DFT results

Q: What does r2SCAN give for YPO4 (yttrium(III) phosphate) (No. 216)?
A: The magnetization M is 0.00 Bohr magnetons per atom.

Task: estimate the r²SCANh result for AgClF (No. 65).
Answer: magnetization M 0.33 Bohr magnetons per atom

Q: What does r2SCAN give for AgSH (silver(I) hydrosulfide) (No. 76)?
A: The magnetization M is 0.00 Bohr magnetons per atom.

Q: What does r²SCAN+rVV10 give for NiLiN (No. 14) (remark: the magnetic order is undecided)?
A: The magnetization M is 0.00 Bohr magnetons per atom.

Q: What does r2SCAN give for RbSbF6 (rubidium hexafluoroantimonate) (No. 225)?
A: The magnetization M is 0.00 Bohr magnetons per atom.

Task: estimate the PBE result for Na2Ge (P4/nmm).
Answer: magnetization M 0.11 Bohr magnetons per atom

Q: What does r²SCAN+rVV10 give for AgKO2 (No. 12)?
A: The magnetization M is 0.00 Bohr magnetons per atom.

Task: estimate the PBE result for MoTiHf (No. 74).
Answer: magnetization M 0.00 Bohr magnetons per atom

Task: estimate the r2SCAN result for Be4Ir3Os2 (No. 139).
Answer: magnetization M 0.00 Bohr magnetons per atom

Task: estimate the r²SCAN+rVV10 result for Cd3GaSb3 (Pna21).
Answer: magnetization M 0.00 Bohr magnetons per atom

Q: What does r2SCAN give for Sn4MoHf (No. 125)?
A: The magnetization M is 0.00 Bohr magnetons per atom.

Q: What does r²SCAN+rVV10 give for CdIn2Te4 (R-3m)?
A: The magnetization M is 0.00 Bohr magnetons per atom.

Task: estimate the r2SCAN result for PtCo4P (No. 156).
Answer: magnetization M 1.12 Bohr magnetons per atom

Task: estimate the r²SCAN+rVV10 result for RbNb3O2N4 (Immm).
Answer: magnetization M 0.00 Bohr magnetons per atom

Task: estimate the r2SCAN result for Sn3Pd2La3 (No. 63).
Answer: magnetization M 0.00 Bohr magnetons per atom

Q: What does HSE06 give for RbLaO4 (No. 122)?
A: The magnetization M is 0.00 Bohr magnetons per atom.